Calculated properties

PBEsol+U gives triclinic Cs2PuBr3Cl3 [P1, triclinic] (remark: doubtful: it includes the strain energy of another functional's geometry) an energy of mixing from Cs2PuCl6 and Cs2PuBr6 in the P-3m1 structure of 3.421 meV/atom.